HSE06-D3(BJ)//r²SCAN+rVV10 predicts that the etch reaction ZnCl2(s) + 2 H2O(g) → Zn(OH)2(g) + 2 HCl(g) of bulk ZnCl2 (Pna21) (remark: only r2SCAN+rVV10 has a lab check's verdict) has an overall reaction energy per atom removed of 3.67 eV. ωB97M-V/SMD//B3LYP-D4 gives the second saddle point along the aqueous acid-hydrolysis pathway for Si-O bond scission in Si(OH)3-OSiH3 by H3O⁺ (SiO2 cluster model) (6 further explicit waters, etchant at 1 mol/L, associative path; at this point: Si-O breaks and 2 H transfers) a Si-O Wiberg bond order (bond to the leaving group) of 0.36, an intrinsic atomic orbital charge on the central Si of 1.89 e and an intrinsic atomic orbital charge on the leaving O of -0.85 e. HISS predicts that Au on Si's site next to interstitial Li in diamond cubic Si (Fd-3m) (net spin 1 μB at charge -1 and 0 μB at charge -2) (remark: such values missed their lab check) has a relaxation energy (charge -1, from the geometry of charge -2) of 0.12 eV, a Huang Rhys factor (charge -1, from the geometry of charge -2) of 6.4, an effective phonon energy (charge -1, along the -1/-2 configuration coordinate) of 19 meV, a relaxation energy (charge -2, from the geometry of charge -1) of 0.12 eV, a Huang Rhys factor (charge -2, from the geometry of charge -1) of 6.4 and an effective phonon energy (charge -2, along the -1/-2 configuration coordinate) of 18 meV. ωB97M-V/SMD//B3LYP-D4 predicts that H3O⁺-assisted cleavage of the Y–O bond by HF in water for the Y(OH)2(H2O)-OY(OH)2(H2O) cluster model of Y2O3 (microsolvated by 3 additional H2O, c(preassociated etchant) = 1 mol/L, entering ligand first adds to the metal center) (remark: this method missed its lab check; the metal has fewer neighbors than in many solids, so may react far more easily than its film; the metal may hold too few waters; ωB97M-V's barriers on metals are below measured ones; forms with a further bridge, which can be much lower, were left out) has a gas-phase electronic part of the Gibbs energy barrier at 25 °C of 87.3 kJ/mol, a zero-point part of the Gibbs energy barrier at 25 °C of -2.4 kJ/mol, a thermal enthalpy part of the Gibbs energy barrier at 25 °C of -1.6 kJ/mol and an entropic (-TΔS) part of the Gibbs energy barrier at 25 °C of 2.9 kJ/mol.